Relaxed structures from a DFT study of a free-standing 1.17 nm thick (112) film of Al3Hf (I4/mmm); D022 structure, 5 atomic layers

They can include metastable forms, forms that only their symmetry keeps from distorting, and reference structures, such as a clean host or a free molecule. Many lattices were held, and may come from another functional.

A film (15 Al and 5 Hf atoms), relaxed in PBEsol:
20
Lattice="5.2207 0 0 0 5.5423 0 0 0 24.4" pbc="T T F"
Al 4.313 2.771 7.427
Al 1.928 1.331 7.545
Al 1.928 4.211 7.545
Hf 4.557 0 7.575
Hf 0.791 2.771 9.795
Al 0.823 0 9.88
Al 3.42 1.368 9.863
Al 3.42 4.174 9.863
Hf 2.279 0 12.2
Al 4.889 1.388 12.2
Al 2.279 2.771 12.2
Al 4.889 4.154 12.2
Al 3.735 0 14.52
Al 1.138 1.368 14.537
Al 1.138 4.174 14.537
Hf 3.767 2.771 14.605
Hf 0.001 0 16.825
Al 2.63 1.331 16.855
Al 2.63 4.211 16.855
Al 0.244 2.771 16.973

A film (15 Al and 5 Hf atoms), relaxed in r2SCAN:
20
Lattice="5.2207 0 0 0 5.5423 0 0 0 24.4" pbc="T T F"
Al 4.292 2.771 7.421
Al 1.937 1.326 7.546
Al 1.937 4.216 7.546
Hf 4.562 0 7.564
Hf 0.784 2.771 9.783
Al 0.823 0 9.879
Al 3.415 1.369 9.864
Al 3.415 4.174 9.864
Hf 2.279 0 12.2
Al 4.889 1.386 12.2
Al 2.279 2.771 12.2
Al 4.889 4.157 12.2
Al 3.734 0 14.521
Al 1.142 1.369 14.536
Al 1.142 4.174 14.536
Hf 3.773 2.771 14.617
Hf 5.217 0 16.836
Al 2.621 1.326 16.854
Al 2.621 4.216 16.854
Al 0.265 2.771 16.979
